[HSE06 hybrid DFT] MnFe4Ni (Amm2), (010) surface, 4.2 Å film (remark: doubtful: it includes the strain energy of another functional's geometry): surface energy = 1.72 J/m^2
[DFT-LDA] Ba2O4Sc(001) slab (#139), 13.2 Å film (remark: doubtful: it includes the strain energy of another functional's geometry): surface energy = 0.63 J/m^2
[HSE03] Pb4SnSTe4 (Cm), (010) surface, 4.6 Å film (remark: doubtful: it includes the strain energy of another functional's geometry): surface energy = 0.15 J/m^2
[HSE06 hybrid DFT] TlNi3O6 (C2/m), (010) surface, 16.9 Å film (remark: doubtful: it includes the strain energy of another functional's geometry): surface energy = -0.03 J/m^2
[optB88-vdW] CaIrNiP2(100) slab (#119), 9.9 Å film: surface energy = 1.29 J/m^2
[GGA-PBEsol] Ag2SnSTe2 (Cmc21), (100) surface, 19.9 Å film: surface energy = 0.15 J/m^2
[GGA-PBEsol] B3NTi3(001) slab (#63), 6.0 Å film: surface energy = 3.58 J/m^2
[HSE06 hybrid DFT] CaAuSb (P63mc), (10-10) surface, 4.0 Å film (remark: doubtful: it includes the strain energy of another functional's geometry): surface energy = 0.72 J/m^2